Nb₂NiSi₂ (C2/m, monoclinic) by BEEF-vdW => atomic volume 14.4 Å³ per atom